With r²SCAN+rVV10, we obtain for NiPdS4 (C2/c) an average Bader volume per Ni atom of 12.1 Å^3, an average Bader volume per Pd atom of 18.6 Å^3 and an average Bader volume per S atom of 19.7 Å^3.
With DFT (r2SCAN), we obtain for Rb2KNbOF5 (I4mm, No. 107) a magnetic moment on the niobium atom of 0.39 Bohr magnetons and a magnetic moment on the oxygen atom of -0.05 Bohr magnetons.
Calculations on Zr4In2N (I41/amd, No. 141) with DFT (r2SCAN) yield a L* (CIELAB colour) of 78, a CIELAB a* of -1, a b* of 3 and a CIELAB chroma C* of 3.
Calculations on BaSrCa2Au4 (R-3m, No. 166) with DFT (r2SCAN) yield a mean atomic volume of 28 Å^3/atom.
Calculations on CaPdZn (Pnma, No. 62) with DFT (r2SCAN) yield an electric field gradient V_zz at Ca of 0.80 ×10²¹ V/m², an asymmetry parameter η of the Ca EFG tensor of 0.28, a size of the Ca NMR quadrupolar coupling C_Q of 0.785 MHz, a highest NQR transition frequency for Ca of 0.167 MHz, an electric field gradient V_zz at Pd of 4.99 ×10²¹ V/m² and an asymmetry parameter η of the Pd EFG tensor of 0.66.
Calculations on HgAu2O4 (I41/a, No. 88) with r²SCAN shifted to the HSE06 gap yield a calculated absorption onset energy minus bandgap of 0.58 eV, a photon energy at which the direct absorption coefficient reaches 10 μm⁻¹ of 3.80 eV, an α_dir(589 nm) of 0.00 per μm and a limiting efficiency of a 0.5-micrometre-thick solar cell based on the direct absorption spectrum of 7.2 %.
Calculations on Ca2NiSi3 (Fmmm, No. 69) with DFT (r2SCAN) yield a reflectance (λ = 450 nm) of 35 %, a reflectance (λ = 550 nm) of 42 %, a reflectance (λ = 633 nm) of 43 % and a reflectance (λ = 650 nm) of 43 %.
Calculations on Pd3Ag2Se2 (C2/m, No. 12) with DFT (r2SCAN) yield a L* (CIELAB colour) of 75, a CIELAB a* of 3, a b* of 9 and a CIELAB chroma C* of 10.
Calculations on Sc2Mn2Co15 (R-3m, No. 166) with DFT (r2SCAN) yield a magnetization M of 1.6 μB/atom.
Calculations on YTiC2 (P63/mmc) with DFT (r2SCAN) yield an Y 4d PDOS per atom integrated over occupied states of 2.0, a mean energy of the filled yttrium 4d states measured from the Fermi level of -2.86 eV, a Ti 3d PDOS per atom integrated over occupied states of 2.7, a mean energy of the filled titanium 3d states measured from the Fermi level of -2.63 eV, a C 2p PDOS per atom integrated over occupied states of 3.3 and a mean energy of the filled carbon 2p states measured from the Fermi level of -3.71 eV.
Calculations on CuIn2Se3I (Cm, No. 8) with r²SCAN+rVV10 yield an average Bader charge of Cu of 0.41 e, an average Bader charge of In of 1.11 e, an average Bader charge of Se of -0.74 e and an average Bader charge of I of -0.39 e.
Calculations on Ba2CuSn3 (Fmmm) with DFT (r2SCAN) yield a PDOS(E_F) of barium 5d orbitals per eV per atom of Ba of 0.23, a PDOS(E_F) of copper 3d orbitals per eV per atom of Cu of 0.034, a PDOS(E_F) of tin 5s orbitals per eV per atom of Sn of 0.006 and a PDOS(E_F) of tin 5p orbitals per eV per atom of Sn of 0.20.
Calculations on BaPd2Bi2 (P21/m, No. 11) with hybrid DFT (HSE06) yield a calculated band gap of 0.0 eV.
With DFT (r2SCAN), we obtain for CuCdVO4 (Cmcm, No. 63) an energy spacing of the two uppermost valence bands of 0.06 eV.
With r²SCAN+U, we obtain for MnInCr2O6 (P1) a single-crystal elastic constant C11 of 342 GPa, a single-crystal elastic constant C12 of 167 GPa, a single-crystal elastic constant C13 of 144 GPa, a single-crystal elastic constant C22 of 332 GPa, a single-crystal elastic constant C23 of 138 GPa and a single-crystal elastic constant C33 of 277 GPa.
Calculations on CsFe(HPO4)F2 (C2221, No. 20) with hybrid DFT (HSE06) yield a calculated E_g^dir of 4.34 eV.